Calculated properties

At the r²SCAN+rVV10 level, the reaction Ti-O + H2S → Ti-SH + H-O of one molecule with one Ti-O bond in glassy TiO₂ (at one 2.17 Å bond picked as typical, with the attacked Ti bonded to 6 O, and the leaving O to 3 Ti at angles of 102° and 112° to the bond, with the molecule beside it, before it reacts) (remark: a learned potential made the glass; other bonds change too) shows a distance between the attacked Ti and the leaving O of 3.02 Å, a distance between the attacked Ti and the S of the molecule of 3.01 Å, a d(S_molecule–H_transferred) of 1.34 Å and an interatomic distance between the departing O and the migrating H of 1.81 Å.